DFT results

MgAl₂C₂ (0001) (P3̄m1) covered by InSe (0001) (P6̄m2) | r2SCAN+rVV10 | work of separation: 0.344 J/m² | shortest distance across: 3.11 Å | interface dipole: 0.220 eV
CsO (011) (Immm) covered by MoO₃ (100) (Pnma) | r2SCAN+rVV10 | work of separation: 0.779 J/m² | shortest distance across: 2.98 Å | interface dipole: 4.70 eV
SrO (100) (Fm3̄m) covered by Pd₃Sn (100) (Pm3̄m) | r2SCAN+rVV10 (remark: this method failed a lab check: work of separation) | work of separation: 1.17 J/m²
Pnnm CuSe2(010) on I4/mmm La2O2Te(103) | r2SCAN+rVV10 (remark: this method failed a lab check: work of separation) | work of separation: 0.582 J/m²